First-principles data

| Crystal | Symmetry | System | Method | Remark | Result |
|---|---|---|---|---|---|
| Hf3Nb3Ru4Ir2 | P4/mmm | lattice fixed to that of Hf3Zr3Ru4Ir2 | HSE06 | - | density of states within about 0.4 eV of the Fermi level 0.833 states/eV per atom |
| Sn2Te | C2/m | - | PBEsol | - | density of states within about 0.4 eV of the Fermi level 0.371 states/eV per atom |
| CoPd2Ni9 | I4/mmm | ordering with I4/mmm symmetry, 56% of pairs unlike | BEEF-vdW | - | density of states within about 0.4 eV of the Fermi level 1.403 states/eV per atom; spin polarisation near the Fermi level -69.81 %; largest spin moment on one atom 1.828 μB |
| Mg3Zr2TaZn3Sn3 | P-1 | ordering with P-1 symmetry, 56% of pairs unlike | r2SCAN | - | density of states within about 0.4 eV of the Fermi level 0.415 states/eV per atom; energy relative to the P-1 order with 67% unlike pairs -2.180 meV/atom |
| Mn2AlGaGe2 | Imma | ↑↓↑↓ spin stacking of (110) planes | AM05 | - | density of states within about 0.4 eV of the Fermi level 0.851 states/eV per atom; largest spin moment on one atom 2.138 μB |
| Hf10Al6N | P-31m | lattice fixed to that of Hf10Ga6N | r2SCAN | - | density of states within about 0.4 eV of the Fermi level 0.648 states/eV per atom |
| Ti3Ni4Ge2Si2 | Immm | (001) biaxial strain, ε = +2% | r2SCAN | - | density of states within about 0.4 eV of the Fermi level 0.507 states/eV per atom; energy relative to the unstrained cell 11.28 meV/atom; mean in-plane stress, positive in tension 6.747 GPa |
| PbSi5Ge6 | P3m1 | - | PBEsol | - | density of states within about 0.4 eV of the Fermi level 0.170 states/eV per atom |
| CrPt12 | Im-3 | - | PBEsol | not the ground state | density of states within about 0.4 eV of the Fermi level 1.334 states/eV per atom; spin polarisation near the Fermi level 17.55 %; shear modulus (Hill average) 73.62 GPa; Young's modulus (Hill average) 202.1 GPa; elastic constant C11 375.9 GPa; elastic constant C12 207.4 GPa |
| BiSb3Te6 | C2/m | ordering with C2/m symmetry, 37% of pairs unlike | r2SCAN | - | density of states within about 0.4 eV of the Fermi level 0.565 states/eV per atom |
| La2RhPdB2N2 | C2 | - | BEEF-vdW | - | density of states within about 0.4 eV of the Fermi level 0.329 states/eV per atom |
| Au4In3Sn3Sb2 | R3m | - | PBEsol | - | density of states within about 0.4 eV of the Fermi level 0.431 states/eV per atom |
| Ga2B4N3P3 | P3m1 | - | PBEsol | - | density of states within about 0.4 eV of the Fermi level 0.125 states/eV per atom |
| FeCo4Ni8 | C2/m | at 4 GPa | HSE12 | - | density of states within about 0.4 eV of the Fermi level 0.285 states/eV per atom; spin polarisation near the Fermi level -32.91 %; largest spin moment on one atom 3.373 μB |
| Y3GeS2 | C2/c | lattice fixed to that of La3GeS2 | PBEsol | - | density of states within about 0.4 eV of the Fermi level 0.329 states/eV per atom |
| W2Mo2NbCrC6 | Cm | (001) biaxial strain, ε = -3.6% | LAK | - | density of states within about 0.4 eV of the Fermi level 0.299 states/eV per atom |
| Hf5Ge3 | P63/mcm | -1% biaxial strain in the (0001) plane | r2SCAN | - | density of states within about 0.4 eV of the Fermi level 0.462 states/eV per atom; energy relative to the unstrained cell 4.603 meV/atom; mean in-plane stress, positive in tension -3.799 GPa |
| Mg2Sc2Pd3Pt9 | Cm | ordering with Cm symmetry, 42% of pairs unlike | r2SCAN | - | density of states within about 0.4 eV of the Fermi level 0.741 states/eV per atom; energy relative to the I4/mmm order 0.364 meV/atom |
| PbSi4C7 | Amm2 | - | r2SCAN+rVV10 | doubtful | density of states within about 0.4 eV of the Fermi level 0.279 states/eV per atom |
| FePd8Cu2 | C2/m | - | HSE06 | - | density of states within about 0.4 eV of the Fermi level 0.388 states/eV per atom; spin polarisation near the Fermi level -47.46 %; largest spin moment on one atom 3.867 μB |
| Bi2SbS4 | Imma | +2% axial strain along [100] at fixed cross-section | HSE06 | - | density of states within about 0.4 eV of the Fermi level 0.291 states/eV per atom; energy relative to the unstrained cell 2.109 meV/atom; uniaxial stress, positive in tension 1.263 GPa |
| PdCo2PtGe2 | Amm2 | - | r2SCAN | - | density of states within about 0.4 eV of the Fermi level 0.439 states/eV per atom; largest spin moment on one atom 1.737 μB |
| Zr3Sc3Rh4In6 | Amm2 | - | WC | - | density of states within about 0.4 eV of the Fermi level 0.600 states/eV per atom |
| La3YAu4Ge4 | C2/m | - | BEEF-vdW | - | density of states within about 0.4 eV of the Fermi level 0.456 states/eV per atom |